Computed values

At the PET-OMat-S (machine-learned potential) level, a substitutional P impurity at the Se site (PSe) in KCuSe (P63/mmc, hexagonal) (on 1 of 8 sublattice sites) shows a substitution energy E_sub of 1.2 eV. According to rMS-RPBEl, a substitutional Li impurity at the Ga site (LiGa) in Ca2GaAl2 (C2/m, monoclinic) (on 1 of 6 sublattice sites) (remark: doubtful: it includes the strain energy of another functional's geometry) has a substitution energy E_sub of 1.1 eV. At the HSE06 level, Cd substituting for Mg (site 1 of 5) in Mg15Y (P-6m2) (1 in 45) shows a substitution energy E_sub of -0.2 eV. At the mBEEF level, a substitutional W impurity at the Zr site (WZr) in ZrAgZn2 (P4/mmm, tetragonal) (on 1 of 8 sublattice sites) (remark: doubtful: it includes the strain energy of another functional's geometry) shows a substitution energy E_sub of 1.6 eV. At the r2SCAN level, Al substituting for Mg (8-fold site) in Mg4Sc5Au (P4/mmm) (1 in 16) shows a substitution energy E_sub of -1.1 eV. At the HSE06+D3(BJ) level, N substituting for S (site 1 of 6) in HfZrTiS6 (P3m1) (1 in 24) (remark: doubtful: it includes the strain energy of another functional's geometry) shows a substitution energy E_sub of 2.2 eV. At the PBEsol level, a substitutional Ni impurity at the Zn site (NiZn) in Hf3Pd3Zn2 (P63/mcm, hexagonal) (on 1 of 8 sublattice sites) shows a substitution energy E_sub of 0.6 eV. At the optB88-vdW level, Al substituting for Ni in Ru2NiB2 (P4/mbm) (1 in 8) (remark: doubtful: it includes the strain energy of another functional's geometry) shows a substitution energy E_sub of -0.3 eV. According to LDA, a substitutional Ge impurity at the Ga site (GeGa) (5-fold site) in Ca2CuGa3Al4 (C222, orthorhombic) (on 1 of 9 sublattice sites) (remark: doubtful: it includes the strain energy of another functional's geometry) has a substitution energy E_sub of 0.1 eV. According to PET-OMat-S (machine-learned potential), a substitutional Ti impurity at the Mo site (TiMo) in TaMoAs2 (P-3m1, trigonal) (on 1 of 9 sublattice sites) has a substitution energy E_sub of -1.7 eV. According to PET-OMat-S (machine-learned potential), Co substituting for Pt in PtNi5Ga2 (I4/mmm) (1 in 4) has a substitution energy E_sub of 0.6 eV. At the HSE06 level, a substitutional Zr impurity at the Bi site (ZrBi) in a sheet of Bi2Sb2S3Te3 (on 1 of 4 sublattice sites) (remark: doubtful: it includes the strain energy of another functional's geometry) shows a substitution energy E_sub of -2.7 eV. At the r2SCAN level, a substitutional Cd impurity at the In site (CdIn) in AuCu4In (F-43m, cubic) (on 1 of 4 sublattice sites) shows a substitution energy E_sub of 0.1 eV. At the PBEsol level, a substitutional Ni impurity at the Co site (NiCo) in Zr5CoPb3 (P63/mcm, hexagonal) (on 1 of 4 sublattice sites) shows a substitution energy E_sub of -0.2 eV. At the r²SCAN-L level, a substitutional Li impurity at the Hf site (LiHf) in rock-salt hafnium(IV) carbide (Fm-3m, cubic) (on 1 of 16 sublattice sites) shows a substitution energy E_sub of 5.8 eV. According to HSE06, Al substituting for In (next to 6 Au and 4 Cu) in Au3CuIn2 (P4mm) (1 in 8) has a substitution energy E_sub of -0.4 eV.